{"formula": "Sr7La2O10", "sg": "R-3m, no. 166", "xc": "r2SCAN", "crystallographic density D_x [g/cm³]": 5.33, "energy relative to competing phases [meV/atom]": 26, "E_coh [eV/atom]": 5.71}
{"formula": "TbAgTe2", "sg": "P-421m", "xc": "r²SCAN+rVV10", "crystallographic density D_x [g/cm³]": 7.37, "energy relative to competing phases [meV/atom]": -1}
{"formula": "AlB2-type tungsten diboride", "xc": "r2SCAN", "crystallographic density D_x [g/cm³]": 13.00, "E_coh [eV/atom]": 6.83, "N(E_F) [per eV per atom]": 0.43, "experimental value": "WB2 (hexagonal): density = 12.75 g/cm³"}
{"formula": "Cs4CuO3", "sg": "Cmcm, no. 63", "xc": "r2SCAN", "crystallographic density D_x [g/cm³]": 4.11, "energy relative to competing phases [meV/atom]": 166, "E_coh [eV/atom]": 2.87, "N(E_F) [per eV per atom]": 0.19}
{"formula": "RbBaBi", "sg": "P-62m, no. 189", "xc": "r²SCAN+rVV10", "crystallographic density D_x [g/cm³]": 5.18, "energy relative to competing phases [meV/atom]": 86, "E_coh [eV/atom]": 2.71}
{"formula": "Co9NiH2", "sg": "R-3m, no. 166", "xc": "r2SCAN", "crystallographic density D_x [g/cm³]": 8.73, "energy relative to competing phases [meV/atom]": 32, "E_coh [eV/atom]": 4.30, "N(E_F) [per eV per atom]": 0.57}
{"formula": "ThOsCl", "sg": "P4/nmm, no. 129", "xc": "r²SCAN+rVV10", "crystallographic density D_x [g/cm³]": 11.01, "E_coh [eV/atom]": 6.42, "N(E_F) [per eV per atom]": 0.557}
{"formula": "Sr3Mn2O8", "sg": "R-3m, no. 166", "xc": "r²SCAN+U", "crystallographic density D_x [g/cm³]": 4.66, "energy relative to competing phases [meV/atom]": 30}
{"formula": "palladium tetrafluoride", "sg": "Cmce, no. 64", "xc": "r²SCAN+rVV10", "crystallographic density D_x [g/cm³]": 5.21, "E_coh [eV/atom]": 2.91, "N(E_F) [per eV per atom]": 0.381}
{"formula": "ordered CeSb0.5As0.5", "sg": "R-3m, no. 166", "xc": "r²SCAN+rVV10", "crystallographic density D_x [g/cm³]": 6.48, "energy relative to competing phases [meV/atom]": 18, "E_coh [eV/atom]": 5.16, "N(E_F) [per eV per atom]": 0.68}
{"formula": "TcBr4", "sg": "P2/m", "xc": "r²SCAN+rVV10", "crystallographic density D_x [g/cm³]": 5.00, "E_coh [eV/atom]": 3.03, "N(E_F) [per eV per atom]": 0.245}
{"formula": "lanthanum cobaltite", "sg": "Imma, no. 74", "case": "no spin", "xc": "r2SCAN", "crystallographic density D_x [g/cm³]": 7.42, "experimental value": "LaCoO3 (perovskite, R-3c): density = 7.3 g/cm³ (from unit-cell volume)"}